DFT results

formula & space group & case & functional & remark & calculated energy gap [eV] & experiment \\
\hline
VSnPt2Se8 & C2/m & sheet, 1 layer & HSE06 hybrid DFT & doubtful & 0.55 & - \\
PdFe2Ti3 & #123 & - & r2SCAN meta-GGA & - & 0.00 & - \\
Zn4HgS2Te3 & #160 & - & HSE06 hybrid DFT & - & 0.27 & - \\
Ti3ZrC2S2 & #156 & (11-20) surface plane, 4.8-Å-thick slab & DFT (PBEsol) & - & 0.00 & - \\
Rh4NiZn & C2/m & (100) surface, 13.0 Å film & HSE06 hybrid DFT & - & 0.00 & - \\
AuCsTe & - & (001)-oriented slab, ≈14-Å-thick layer & HSE12s & - & 1.85 & - \\
SnFe5 & #164 & - & HISS & - & 0.00 & - \\
SnCu8 & #139 & - & HISS & - & 0.00 & - \\
Ni2AgIn2 & P3m1 & (11-20) surface, 8.6 Å film & DFT (PBEsol) & - & 0.00 & - \\
Bi3Sb3S4Te5 & P1 & sheet, 1 layer & SCAN & - & 0.97 & - \\
silicon carbide (SiC) & #8 & - & DFT (PBEsol) & - & 0.00 & SiC (6H, P63mc): band gap 3.03 eV (300 K) \\
Mo2TaTi & #99 & (110) surface plane, 8.9-Å-thick slab & r2SCAN+SOC & - & 0.00 & - \\
ordered In0.25Ga0.75P & #221 & - & HSE06 hybrid DFT & - & 0.00 & - \\
CdZn4Te5 & Cm & (010) surface, 8.7 Å film & sX-LDA & - & 2.28 & - \\
iron(II) niobate (FeNb2O6) & #12 & (001) surface plane, 17.9-Å-thick slab & HSE06 hybrid DFT & - & 2.98 & bulk FeNb2O6 (columbite, Pbcn): optical gap 2.08 eV (Fe2+ to Nb5+ charge-transfer transition) \\
Al2In3As4Sb & #44 & (010) surface plane, 6.4-Å-thick slab & PBEsol+D3 & - & 0.00 & - \\
Cu2CdO3 & #10 & - & HSE06 hybrid DFT & - & 0.00 & - \\
NiMoNb2 & #123 & (110) surface plane, 6.8-Å-thick slab & HSE06 hybrid DFT & - & 0.00 & - \\
Ta2WC3 & I4/mmm & (001) surface, 6.6 Å film & TM & - & 0.00 & - \\
In4PdSr & #63 & - & HSE06 hybrid DFT & - & 0.00 & - \\
YHOSe & P21/m & - & HSE06 hybrid DFT & - & 3.07 & - \\
Mo2W2Nb3 & #166 & (10-11) surface plane, 11.5-Å-thick slab & r2SCAN meta-GGA & - & 0.00 & - \\
Li2AlGaTeSe3 & P1 & - & DFT (PBEsol) & - & 2.13 & - \\
PtNbS2Se2 & #6 & two-dimensional crystal, 5-layer stack & rVV10 & - & 0.00 & - \\